formula; symmetry; case; theory; remark; result
ordered Hf0.5Zr0.5O2; Pc; Si_Hf-Ta_Hf pair, polar orthorhombic phase, Hf and Zr in alternate (001) planes, charge 0, spin 1/2, about C1 symmetry, nucleus: O with 1 Ta at 1.95 Å and 2 Zr at 2.03 to 2.11 Å, 1.95 Å from the atom with the most spin; PBEsol on HSE06 geometries; this charge is never the stable one; "¹⁷O isotropic hyperfine coupling constant 2.71 MHz; ¹⁷O anisotropic HFCC A_aniso (A∥ = A_iso + 2A_aniso) -1.55 MHz; ¹⁷O CQ 1.45 MHz; ∫(ρ↑ − ρ↓) dV over the atom's Voronoi cell 0.016 electrons"
sapphire (Al2O3); -; Ca_Al-Ge_Al pair, charge +2, spin 1, about C1 symmetry, nucleus: O with 3 Al at 1.86 to 1.94 Å, 1 O at 2.13 Å and 1 Ca at 2.15 Å, 5.82 Å from the atom with the most spin; r2SCAN on HSE06 geometries; in a test radical the isotropic part was over 25% off the all-electron value; "¹⁷O isotropic hyperfine coupling constant -41.3 MHz; ¹⁷O anisotropic HFCC A_aniso (A∥ = A_iso + 2A_aniso) -34.2 MHz"
MgO; Fm-3m; Ti on Mg's site next to interstitial H, charge 0, spin 1/2, about Cs symmetry, nucleus: O with 5 Mg at 2.11 to 2.12 Å and 1 Ti at 2.18 Å, 2.18 Å from the atom with the most spin; PBEsol on HSE06 geometries; -; "¹⁷O isotropic hyperfine coupling constant 2.32 MHz; ¹⁷O anisotropic HFCC A_aniso (A∥ = A_iso + 2A_aniso) -2.62 MHz; ¹⁷O CQ -0.72 MHz; ∫(ρ↑ − ρ↓) dV over the atom's Voronoi cell 0.023 electrons"
monoclinic Ga2O3; -; Zn_Ga-V_O pair, charge 0, spin 1/2, on the O site with 3 Ga at a mean 1.91 Å and the Ga site with 6 O at a mean 2.00 Å, about C1 symmetry, nucleus: O with 3 Ga at 1.88 to 2.03 Å and 1 Zn at 2.16 Å, 4.27 Å from the atom with the most spin; PBEsol on HSE06 geometries; this charge is never the stable one; "¹⁷O isotropic hyperfine coupling constant -23.8 MHz; ¹⁷O anisotropic HFCC A_aniso (A∥ = A_iso + 2A_aniso) -1.53 MHz; ¹⁷O CQ -3.11 MHz; ∫(ρ↑ − ρ↓) dV over the atom's Voronoi cell 0.013 electrons"
HfO2; Pca21; Ti_Hf-Zr_Hf pair, charge -1, spin 1/2, about C1 symmetry, nucleus: O with 2 Hf at 2.01 to 2.10 Å and 1 Ti at 2.11 Å, 2.11 Å from the atom with the most spin; HSE06; the electron may be partly the host's own; "¹⁷O isotropic hyperfine coupling constant 3.09 MHz; ¹⁷O anisotropic HFCC A_aniso (A∥ = A_iso + 2A_aniso) -1.44 MHz; ¹⁷O CQ 1.80 MHz; EFG asymmetry parameter η 0.65; ∫(ρ↑ − ρ↓) dV over the atom's Voronoi cell 0.011 electrons; net p-electron spin within the atom's projector augmented-wave sphere -0.002 electrons"
monoclinic ZrO2; P21/c; Tc_Zr defect, charge +1, spin 1, about C1 symmetry, nucleus: O with 1 Tc at 2.09 Å and 3 Zr at 2.19 to 2.34 Å, 2.09 Å from the atom with the most spin; r2SCAN on HSE06 geometries; in a test radical the isotropic part was over 25% off the all-electron value; "¹⁷O isotropic hyperfine coupling constant -5.09 MHz; ¹⁷O anisotropic HFCC A_aniso (A∥ = A_iso + 2A_aniso) 3.16 MHz"